Within HSE06, Al replacing Ti (site 2 of 2) in hexagonal ZnPbTi4N2 (P-6m2) (sublattice concentration 1/16) (remark: doubtful: it includes the strain energy of another functional's geometry) is found to have an energy of substitution of 2.28 eV.

Vanadium replacing Ru in tetragonal Ru2Al3 (I4/mmm) (sublattice concentration 1/10) was studied in HSE06, where its energy of substitution equals 1.45 eV.